Computed values

[HSE06 (relaxed in HSE06) + transition-state theory with r²SCAN prefactors] H interstitial in amorphous In-Si-Zn-O (In:Si:Zn = 3:1:2) (remark: a learned potential made the glass; the activation energy is too high, to judge by measurements on In-Ga-Zn oxides): standard deviation among samples of the activation energy of the defect diffusivity D, charge +1, 100 to 400 °C = 0.09 eV
[TASK] an N vacancy with added 2 H near the interface of Si3N4 on Si(001), 0.3 Å into the amorphous Si3N4 from interface 1 (remark: one site in one model; one charge is only metastable; the passivant doesn't stay bonded at the defect; the same calculation in HSE06 missed its lab check): trap energy ET − EV for the +2/+1 transition, referenced to the Si valence band = -1.71 eV
[r²SCAN-D4//ωB97X-D3(BJ)] the gas-phase dissociative electron attachment e⁻ + AsCl2(hmds) → AsCl(hmds)⁻ + Cl, hmds: bis(trimethylsilyl)amido (remark: not checked against measurements): Eth (thermochemical, 0 K) = 1.75 eV
[r2SCAN] amorphous Ga2O3, O atom (bonded to 3 Ga; 3.27 Å from the defect) at interstitial H (charge +1; as a hydroxyl; nearest metals Ga at 2.5 Å, Ga at 2.5 Å, Ga at 2.8 Å, Ga at 2.9 Å and Ga at 3.2 Å) (remark: such values missed their lab check; a learned potential made the glass; includes a lasting rearrangement of the glass): electric quadrupole coupling constant C_Q of the O-17 nucleus = -5.01 MHz, asymmetry parameter of the nuclear quadrupole interaction = 0.70
[HISS] 4H-silicon carbide (No. 186), interstitial Ru atom (Ru_i), μ_tot(q = +1) = 1 μB, μ_tot(q = 0) = 0 μB, q = +1 in a metastable atomic configuration (remark: one charge is never the lowest (negative U)): configuration coordinate displacement ΔQ for the +1/0 transition = 1.07 amu^½ Å, max. atomic displacement, +1/0 = 0.08 Å
[LC-ωPBE-D3(BJ)/SMD//B3LYP-D4] aqueous-phase hydrolysis of the Sn-O linkage by water in the Sn(OH)3-OSn(OH)3 cluster representing SnO2, hydrolytic cleavage in neat water with 6 additional explicit waters (remark: this method missed its lab check; includes the metal's uptake of water; the metal may hold too few waters; forms with a further bridge, which can be much lower, were left out): Gibbs free energy of activation for Sn–O bond cleavage at 25 °C relative to the separated reactants = -59.3 kJ/mol, G_rel of the product complex (25 °C, reference: infinitely separated reactants) = -95.2 kJ/mol
[rev-vdW-DF2] B_i below the Mo/Si-terminated tetragonal MoSi2(110) surface (subsurface interstitial), 1.9 B atoms/nm², lowest-energy site 2.15–4.3 Å below the surface: B local vibrational mode (LVM) frequency, lowest of three, host frozen = 460 cm⁻¹, B vibrational frequency (second highest of three modes, frozen lattice) = 659 cm⁻¹, highest of the three vibrational frequencies of B (host atoms fixed) = 680 cm⁻¹
[r²SCAN on r²SCAN+rVV10 geometries] Si(100)-(2×1), with one Br on each dimer atom, Cl atom (in Cl2MoO2; bonded to Mo; one of 2 alike) of reacted MoO2Cl2 (turned into BrCl2MoO2 (with Br from the slab, on Si)), coverage 0.85 per nm² (remark: other products may be lower; less sure, as electrons probably drifted into a level that the hole pulls down): Q_Bader of Cl (final state, incl. core-hole charge) = 0.08 e, increase in the adsorbate's Bader electron population with the core hole (an overestimate of the charge transfer) = 0.50